DFT results

polar orthorhombic (Pca21) Hf0.5Zr0.5O2 with Ba on 6.25% of the cation sites and compensating vacancies on 3.12% of the O sites, (001) film at 0% biaxial strain, one quasi-random Hf15Zr15Ba2O62 cell, uniform polarization reversal with oxygen crossing the cation planes, through Pbcm; r²SCAN+rVV10; volume per cation site (at the transition state): 33.67 Å³; calculated band gap (at the transition state): 4.06 eV
amorphous Ga-Zn-O with Ga:Zn = 1:1, Ga atom (with a share of the trapped electrons; neighbours O at 1.89, 1.92 and 1.96 Å; nearest metal Ga at 2.63 Å; 1.49 Å from the defect) at an O vacancy (charge 0; the missing O was bonded to 2 Ga and 1 Zn; nearest metals Ga at 1.5 Å, Ga at 1.6 Å, Zn at 2.3 Å, Zn at 3.3 Å and Ga at 3.6 Å); LAK on r²SCAN geometries (remark: such values missed their lab check; a learned potential made the glass); quadrupole coupling C_Q of ⁷¹Ga: -22.0 MHz; field-gradient asymmetry η: 0.61